Simulation summary

formula & space group & system & functional & result \\
\hline
Zr$_5$Sb$_4$ & P6$_3$/mcm, no. 193 & - & DFT (r2SCAN) & average linear thermal expansion coefficient at room temperature 10.8 10⁻⁶/K; average linear thermal expansion coefficient between 300 and 1000 K 11.2 10⁻⁶/K; coefficient of thermal expansion at room temperature in the full quasiharmonic approximation 11.5 10⁻⁶/K; thermal expansivity due to electrons 0.1 10⁻⁶/K; average Gruneisen parameter at room temperature 1.98; thermal pressure slope α$_V$·K$_T$ at room temperature 3.6 MPa/K \\
CaSnTeO$_6$ & P$\bar{3}$1c, no. 163 & conduction electrons & r²SCAN + spin-orbit coupling & S at carrier concentration 1e+18 cm⁻³ and T = 300 K -386 uV/K; S at carrier concentration 1e+19 cm⁻³ and T = 300 K -197 uV/K; S at carrier concentration 1e+20 cm⁻³ and T = 300 K -60 uV/K \\